First-principles data

| compound | case | method | remark | result |
|---|---|---|---|---|
| gaseous CH2CFCF2 | - | ωB97M-V//ωB97X-D3(BJ) | not checked against measurements | adiabatic IE 8.01 eV |
| wurtzite-type Al₀.₇₅Sc₀.₂₅N substituted with beryllium on 18.8% of the cation sites and compensating nitrogen vacancies on 6.25% of the nitrogen sites | fully relaxed, one Al₂₇Sc₁₂Be₉N₄₅ SQS, uniform switching through the layered hexagonal (P6_3/mmc) structure | r2SCAN+rVV10 | - | transition-state volume per cation 20.76 Å^3; axial ratio c/a at the transition state 1.257; theoretical E_gap (at the transition state) 1.93 eV |
| the Σ21 (541)[-111] symmetric tilt grain boundary in fcc Al | - | r2SCAN + Landauer transport | this method missed its lab check | AR 0.364 fΩ m²; mean reflection coefficient for electrons 33.4 %; Landauer conductance divided by cross-sectional area 0.9170 ×10¹⁵ S/m² |
| freestanding (110)-oriented HfO₂ thin film 8 cation layers thick, cut from the ferroelectric orthorhombic Pca2_1 phase | peroxide-type oxygen adsorption on both sides, 1 O per side per 36 Å² cell, polar c-axis | HSE06 on r2SCAN+rVV10 geometries | not checked against measurements; the k-mesh can miss a band edge | bulk-based electron affinity of the surface with the higher vacuum level 3.21 eV; EA (bulk band edge, lower-vacuum-level surface) 1.26 eV |